(100) AuLa₃Rh surface (space group No. 63), 8.2 Å film by r2SCAN meta-GGA => mean density of states in a window of roughly ±0.2 eV centred on E_F 1.070 states/eV per atom
IrNb₃Pt₂ (space group No. 123) by HSE06 hybrid DFT => mean density of states in a window of roughly ±0.2 eV centred on E_F 0.513 states/eV per atom
Co₃NiPd (space group No. 63) by r2SCAN+rVV10 => mean density of states in a window of roughly ±0.2 eV centred on E_F 0.738 states/eV per atom, spin polarization P close to the Fermi level -62.93 %, largest local magnetic moment (spin contribution) 2.017 Bohr magnetons
(100) ordered Zr₀.₇₅Ti₀.₂₅N surface (space group No. 139), 4.5 Å film by r2SCAN meta-GGA (remark: doubtful) => mean density of states in a window of roughly ±0.2 eV centred on E_F 0.496 states/eV per atom
(101̄0) AlBaCu₂ surface (space group No. 166), 6.2 Å film by DFT-LDA => mean density of states in a window of roughly ±0.2 eV centred on E_F 0.521 states/eV per atom
SrScIn, (100) film, about 7 Å thick (on the ordered crystal's own axes) by optB88-vdW => mean density of states in a window of roughly ±0.2 eV centred on E_F 1.018 states/eV per atom
(100) CaCdPd surface (space group No. 62), 10.8 Å film by r2SCAN+D3(BJ)-ATM => mean density of states in a window of roughly ±0.2 eV centred on E_F 0.451 states/eV per atom
(100) ordered Hf₀.₄Zr₀.₆C surface (space group No. 12), 19.0 Å film by SG4 => mean density of states in a window of roughly ±0.2 eV centred on E_F 0.321 states/eV per atom
(110) Ga₄Rh₅Ti surface (space group No. 123), 4.2 Å film by r2SCAN+SOC => mean density of states in a window of roughly ±0.2 eV centred on E_F 0.629 states/eV per atom
(100) BaGa₂Ge₂ surface (space group No. 139), 17.8 Å film by GGA-PBEsol => mean density of states in a window of roughly ±0.2 eV centred on E_F 0.407 states/eV per atom
kotulskite (palladium monotelluride) (space group No. 194), (101̄0) surface, 14.4 Å film by SOGGA => mean density of states in a window of roughly ±0.2 eV centred on E_F 0.467 states/eV per atom
EuIn₄, (110)-oriented film, about 9 Å thick, with Mg for the outermost In by r2SCAN meta-GGA (remark: doubtful) => mean density of states in a window of roughly ±0.2 eV centred on E_F 0.429 states/eV per atom
(100) Mg₂Rh₂Si surface (space group No. 127), 12.1 Å film by r2SCAN+SOC => mean density of states in a window of roughly ±0.2 eV centred on E_F 0.533 states/eV per atom
PdAu2Al6 (space group Immm) by DFT-LDA => mean density of states in a window of roughly ±0.2 eV centred on E_F 0.323 states/eV per atom
Ge₂ScY (space group No. 26) by r2SCAN meta-GGA => mean density of states in a window of roughly ±0.2 eV centred on E_F 0.437 states/eV per atom
(100) AlRh₂Ti surface (space group No. 139), 8.2 Å film by HSE06 hybrid DFT => mean density of states in a window of roughly ±0.2 eV centred on E_F 0.490 states/eV per atom
Hf3TaFe4 (space group P4/mmm), (110) surface, 10.9 Å film by r2SCAN meta-GGA => mean density of states in a window of roughly ±0.2 eV centred on E_F 0.642 states/eV per atom, spin polarization P close to the Fermi level -4.08 %, largest local magnetic moment (spin contribution) 2.345 Bohr magnetons
(110) AlMg₃Zn surface (space group No. 12), 4.2 Å film by r2SCAN+D3(BJ) (remark: doubtful) => mean density of states in a window of roughly ±0.2 eV centred on E_F 0.563 states/eV per atom
(010) CoFe₂Mn₃ surface (space group No. 35), 5.9 Å film by GGA-PBEsol (remark: doubtful) => mean density of states in a window of roughly ±0.2 eV centred on E_F 1.245 states/eV per atom, spin polarization P close to the Fermi level -2.34 %, largest local magnetic moment (spin contribution) 2.803 Bohr magnetons
Co4PdNi (space group Amm2), (010) surface, 7.6 Å film by HISS => mean density of states in a window of roughly ±0.2 eV centred on E_F 0.186 states/eV per atom, spin polarization P close to the Fermi level 21.88 %, largest local magnetic moment (spin contribution) 2.213 Bohr magnetons
(001) Au₈Sn surface (space group No. 139), 4.1 Å film by HSE06 hybrid DFT => mean density of states in a window of roughly ±0.2 eV centred on E_F 0.237 states/eV per atom
(100) Au₂Ba₈P surface (space group No. 12), 13.2 Å film by GGA-PBEsol => mean density of states in a window of roughly ±0.2 eV centred on E_F 0.938 states/eV per atom
(112̄0) AuBa₂Si surface (space group No. 160), 8.9 Å film by BEEF-vdW => mean density of states in a window of roughly ±0.2 eV centred on E_F 0.685 states/eV per atom
(001) FePt₂ surface (space group No. 139), 22.6 Å film by GGA-PBEsol => mean density of states in a window of roughly ±0.2 eV centred on E_F 0.809 states/eV per atom, spin polarization P close to the Fermi level -22.52 %, largest local magnetic moment (spin contribution) 2.980 Bohr magnetons